Simulation summary

| crystal | system | functional | remark | activation energy [eV] | activation energy of the reverse reaction starting from the adsorbed products [eV] |
|---|---|---|---|---|---|
| amorphous SiO2 with 4.1 OH per nm² | reaction O-H* + O-Si(nPr)(OMe)2* → (O)2Si(nPr)(OMe)* + MeOH (later ligand exchange; following O-H* + Si(nPr)(OMe)3 → O-Si(nPr)(OMe)2* + MeOH; the grafted Si is bonded to one O of the surface), 1.45 nm² cell | ωB97M-V//r²SCAN+rVV10 with a CCSD(T) cluster correction | r2SCAN+rVV10 missed its lab check on barriers; one patch of a glass that a learned potential made; the saddle covers only part of the step | 1.44 | 1.11 |